{"formula": "Cu4Cd2Si2Te3Se5", "sg": "Cm", "xc": "r2SCAN+SOC", "remark": "doubtful: it includes the strain energy of another functional's geometry", "mixing energy relative to Cu2CdSiTe4 and Cu2CdSiSe4 in the Aem2 structure [meV/atom]": 13.18}